DFT results

We ran PET-OMat-S (machine-learned potential) on Pb₂ZnSSe₂ (P-3m1) and found that its lowest q = 0 optical phonon frequency ν_opt (minus sign if imaginary) is -41.28 cm-1.
When NaRhF₆ (R-3) is calculated with DFT-PBEsol, the lowest q = 0 optical phonon frequency ν_opt (minus sign if imaginary) is -53.83 cm-1.
When Ti₃Cu₄ (I4/mmm) (uniaxial strain ε = +1% along [001]) is calculated with DFT-PBEsol, the lowest q = 0 optical phonon frequency ν_opt (minus sign if imaginary) is 115.7 cm-1.
We ran DFT (LDA) on SnGe6Si (P3m1) (at 1.5 GPa) and found that its lowest q = 0 optical phonon frequency ν_opt (minus sign if imaginary) is 44.47 cm-1.
When Mn₆N (P-31m) (biaxially strained by -1.6% in the (0001) plane) is calculated with SevenNet-l3i5 (machine-learned potential), the lowest q = 0 optical phonon frequency ν_opt (minus sign if imaginary) is 74.71 cm-1.
We ran DFT-r2SCAN on ordered Ir₂Ge₀.₅Si₀.₅ (P4/mmm) and found that its lowest q = 0 optical phonon frequency ν_opt (minus sign if imaginary) is 101.6 cm-1.
When W₃MoS₂Se₆ (P3m1) (biaxially strained by +1.5% in the (0001) plane) is calculated with r2SCAN+D3(BJ), the lowest q = 0 optical phonon frequency ν_opt (minus sign if imaginary) is 16.32 cm-1.
When MgCu₅ (Cmmm) is calculated with MACE-MPA-0 (machine-learned potential), the lowest q = 0 optical phonon frequency ν_opt (minus sign if imaginary) is 126.5 cm-1.
We ran DFT-r2SCAN on BaMgB₂O₅ (C2) (biaxially strained by -1% in the (100) plane) and found that its lowest q = 0 optical phonon frequency ν_opt (minus sign if imaginary) is 119.5 cm-1.
When epsilon-InSe is calculated with r2SCAN+D3(BJ), the lowest q = 0 optical phonon frequency ν_opt (minus sign if imaginary) is 17.61 cm-1, the directionally averaged lattice thermal conductivity κ_L at 300 K is 7.802 W/mK, the basal-plane (⊥ c) lattice thermal conductivity at T = 300 K is 11.10 W/mK and the orientation-averaged phonon thermal conductivity at 300 K for isotopically pure material is 7.969 W/mK. In the lab, InSe (γ, R3m) shows a thermal conductivity of 1.74 W/(m K) (along c) and a thermal conductivity of 10.42 W/(m K) (in the basal plane).
We ran DFT-HSE06 on YAu₃Ge (P4mm) and found that its lowest q = 0 optical phonon frequency ν_opt (minus sign if imaginary) is 52.45 cm-1.
We ran DFT-PBEsol on ordered Sn₀.₂₅Si₀.₇₅ (P-3m1) and found that its lowest q = 0 optical phonon frequency ν_opt (minus sign if imaginary) is 46.51 cm-1.
We ran DFT (LDA) on cinnabar (HgS) (P3221) (+0.75% shear strain between [0001] and [1-100]) and found that its lowest q = 0 optical phonon frequency ν_opt (minus sign if imaginary) is 41.37 cm-1.
We ran PET-OMat-S (machine-learned potential) on HfAgZn₂ (F-43m) and found that its lowest q = 0 optical phonon frequency ν_opt (minus sign if imaginary) is 120.2 cm-1.
We ran PBEsol+D3(BJ) on MgAlGaSnAs₄ (I-4) (at 4 gigapascals) and found that its lowest q = 0 optical phonon frequency ν_opt (minus sign if imaginary) is 48.42 cm-1.
We ran PET-OMAD-S+D3(BJ) (machine-learned potential) on Na3AsSe4 (I-43m) and found that its lowest q = 0 optical phonon frequency ν_opt (minus sign if imaginary) is 66.54 cm-1.
We ran DFT-PBEsol on BaNiBr₆ (R-3m) and found that its lowest q = 0 optical phonon frequency ν_opt (minus sign if imaginary) is -27.06 cm-1.
We ran DFT-PBEsol on Na₂TiO₃ (C2/c) and found that its lowest q = 0 optical phonon frequency ν_opt (minus sign if imaginary) is 144.5 cm-1, its mean electronic dielectric constant ε_∞ is 3.255 and its directionally averaged long-wavelength refractive index is 1.804.
When Te₄Sb₃AsCl₄ (Cm) is calculated with rVV10, the lowest q = 0 optical phonon frequency ν_opt (minus sign if imaginary) is 37.54 cm-1.
We ran DFT-HSE06 on YMoN₃ (Pmc2₁) and found that its lowest q = 0 optical phonon frequency ν_opt (minus sign if imaginary) is 101.6 cm-1.
When Pb₃CdS₂Se₂ (R3m) (uniaxial strain ε = -4.5% along [11-20]) is calculated with DFT-PBEsol, the lowest q = 0 optical phonon frequency ν_opt (minus sign if imaginary) is 39.34 cm-1.
When ordered Cd₀.₅Zn₀.₅S (R3m) (under uniaxial strain of -2.4% in the [0001] direction, other dimensions fixed) is calculated with DFT-PBEsol, the lowest q = 0 optical phonon frequency ν_opt (minus sign if imaginary) is 48.00 cm-1.
When BaTa₂S₆ (P-31m) is calculated with SevenNet-l3i5 (machine-learned potential), the lowest q = 0 optical phonon frequency ν_opt (minus sign if imaginary) is 41.86 cm-1.
When C₃S₂ (Cmce) (at 1 gigapascals) is calculated with PET-OMAD-S+D3(BJ) (machine-learned potential) (remark: doubtful: it relaxed to a cell whose proportions differ from the given one's by over 8%), the lowest q = 0 optical phonon frequency ν_opt (minus sign if imaginary) is 45.46 cm-1.